Computed values

rev-vdW-DF2 predicts that the band of the antisymmetric O-C stretch of CH bonded to two O (mixed with the bend of CH bonded to two O; one mode per cell) at the reacting site after the step O-Ru(C5H5)* + HCOOH → O-Ru(O2CH)* + CpH (earlier: RuCp2 binds at O-H and loses Cp as CpH) on hydroxylated α-cristobalite SiO2(101) (single silanols, 4.9 OH/nm²) (lateral cell size 1.6 nm²) (remark: such values missed their lab check in r2SCAN+rVV10; the product may have lower forms) has a harmonic wavenumber of 1483 cm-1.
r2SCAN+rVV10 predicts that a tin adatom on tungsten (100) (remark: the slab's magnetism may be an artefact) has a distance to the nearest W atom (at its lowest site) of 2.82 Å, a height above the clean surface's outermost atom (at its lowest site) of 1.59 Å, a Bader charge (at its lowest site) of -0.37 e and a magnitude of its Hirshfeld spin moment (at its lowest site) of 0.00 μB.
r2SCAN with semicore states predicts that a Zn atom (bonded to 5 O at 1.97 to 2.31 Å) in amorphous oxide with a metal composition of In:Ga:Zn = 1:1:2 (pristine, quenched model 8) (remark: such values missed their lab check; a learned potential made the glass) has a quadrupole coupling C_Q of ⁶⁷Zn of -20.2 MHz.
PBEsol ΔSCF on r2SCAN+rVV10 geometries gives an F atom (bonded to Si of the surface; F-surface Si 1.61 Å) of reacted ClF3 (split into Cl (on Ge) and 3 × F (on Si)) on p(2×2) asymmetric-dimer phase of clean Si0.5Ge0.5(100) (surface concentration Γ = 0.82 nm⁻²) (remark: not checked against measurements; one random arrangement of the alloy; other products may be lower) a core-level F 1s binding-energy shift (relative to F bonded to Cl in gaseous ClF3, a mean over 3 such atoms) of -3.34 eV.
PBE0-D3(BJ)//ωB97X-D3(BJ) gives the gas-phase ion-pair formation e⁻ + W(CO)5(SMe2) → W(CO)4(SMe2)⁻ + CO⁺ + e⁻ (remark: not checked against measurements) a thermochemical threshold energy at 0 K of 14.40 eV.
r2SCAN gives interstitial sulfur diffusion in B1 MgO (path: the lowest for long-range travel within one plane, charge +2) (remark: a rival form or path lies close; not checked against measurements) a lowest principal value of the saddle's elastic dipole less the ground state's orientation average (positive if it expands the crystal) of -15.2 eV, a middle principal value of the saddle's elastic dipole less the ground state's orientation average (positive if it expands the crystal) of -0.7 eV and a highest principal value of the saddle's elastic dipole less the ground state's orientation average (positive if it expands the crystal) of 9.0 eV.
DD-RSH-CAM gives the point defect Cu_Zn in ordered Mg0.125Zn0.875Se [F-43m] (alloy with ordered site occupancy, 4b crystallographic site with 4 adjacent selenium atoms, 2.47 Å away on average) (remark: a further charge may be stable; this method missed its lab check) a highest stable charge of 0.00 e and a lowest stable charge of -1 e.
optB88-vdW//rev-vdW-DF2 gives the reaction CH3NH* → CH3N* + H* on Al/Cu-terminated η2-CuAl(001) (axes b < c < a) (remark: not checked against measurements) a reaction energy (each species adsorbed separately) of 0.56 eV.